DFT results

compound  space group  case  theory  remark  result
Co3 Ge4 Ir1  C2/m  -  HSE12s  -  N(E) within ~0.2 eV of EF 0.254 states/eV per atom
Fe1 Ga1 U1  P6̄2m  -  mBEEF  doubtful  N(E) within ~0.2 eV of EF 1.546 states/eV per atom; spin polarization around the Fermi energy 55.87 %; largest single-site spin moment (m_max) 2.036 μ_B
Mo2 S4 Sn1 Te2  Cm  -  r2SCAN+rVV10  -  N(E) within ~0.2 eV of EF 0.131 states/eV per atom
Pt4Ge  P-1  -  r²SCAN  -  N(E) within ~0.2 eV of EF 0.577 states/eV per atom
In5 Sn2  C2/m  uniaxially strained by +0.5% along [100]  LDA  doubtful  N(E) within ~0.2 eV of EF 0.452 states/eV per atom
CoPtPdSi3  P4mm  at 15 GPa  r²SCAN  -  N(E) within ~0.2 eV of EF 0.426 states/eV per atom
C1 Si7  P4̄m2  -  GFN1-xTB (tight binding)  -  N(E) within ~0.2 eV of EF 0.043 states/eV per atom
Fe4 Mg1 Ti1  F4̄3m  uniaxially strained by +1% along [111]  PBEsol  doubtful  N(E) within ~0.2 eV of EF 0.740 states/eV per atom; spin polarization around the Fermi energy 24.20 %; largest single-site spin moment (m_max) 1.564 μ_B; magnetocrystalline anisotropy energy (positive for an easy axis) -0.001 meV atom⁻¹; magnetocrystalline anisotropy energy density (positive for an easy axis) -0.019 MJ/m³; orbital magnetic moment μL of the most magnetic species 0.035 μ_B
Ni2 S1 Se2  R3̄m  -  LDA  -  N(E) within ~0.2 eV of EF 0.627 states/eV per atom
Cd1 Ge1 N1 Sr2  P2₁/m  -  optB88-vdW  -  N(E) within ~0.2 eV of EF 0.464 states/eV per atom
Ru1 Ta3  P2₁/m  -  r²SCAN  -  N(E) within ~0.2 eV of EF 0.577 states/eV per atom
B4 Cr3  Immm  -  LDA  -  N(E) within ~0.2 eV of EF 0.663 states/eV per atom